DFT results

r2SCAN+rVV10 predicts that Gd4CoAt5 [P-1] has an avg. Bader charge (Gd) of 1.38 e, an avg. Bader charge (Co) of -2.15 e and an avg. Bader charge (At) of -0.68 e.
r2SCAN+rVV10 gives GaBa$_{3}$Sb$_{3}$ [Pnma, No. 62] a density-of-states mass of conduction electrons of 0.78 m_0, a conduction band effective density of states N$_{c}$ at 300 K of 1.7e+19 cm^-3, an energy separation to the next conduction band of 0.11 eV, a hole effective mass m$_{h}$* of 0.72 m_0, a valence band DOS mass of 1.5 m_0 and a 300 K effective density of valence-band states N$_{V}$ of 4.4e+19 cm^-3.
r2SCAN meta-GGA predicts that Pd3Ag2Ga [Cmmm] has a volume per atom of 16 Å³ per atom.
HSE06 hybrid DFT gives strontium zirconate (SrZrO$_{3}$) [Pnma, No. 62] a calculated bandgap energy of 5.3 eV.